transition-state theory on HSE06-D3(BJ)//r2SCAN+rVV10 with a ωB97M-V cluster correction run on OH-terminated α-cristobalite SiO2(101) with 4.9 OH nm⁻² as single silanols, reaction Mg-O-H* + SiCl4 → Mg-O-SiCl3* + HCl (next cycle's ligand exchange; following O-H* + MgCp2 → O-Mg(C5H5)* + CpH and then O-Mg(C5H5)* + H2O → O-Mg(OH)* + CpH; the grafted Mg is bonded to two O and one OH of the surface), 1.63 nm² supercell (remark: r2SCAN+rVV10 missed its lab check on barriers; a higher saddle may lie on the way; the products lie above the transition state; the starting surface has a lower form) finished: common logarithm of the barrier-crossing rate constant in s⁻¹, starting from an intermediate, T = 100 °C = 5.6, common logarithm of the barrier-crossing rate constant in s⁻¹, starting from an intermediate, T = 200 °C = 7.0, common logarithm of the barrier-crossing rate constant in s⁻¹, starting from an intermediate, T = 300 °C = 7.8, common logarithm of the barrier-crossing rate constant in s⁻¹, starting from an intermediate, T = 400 °C = 8.5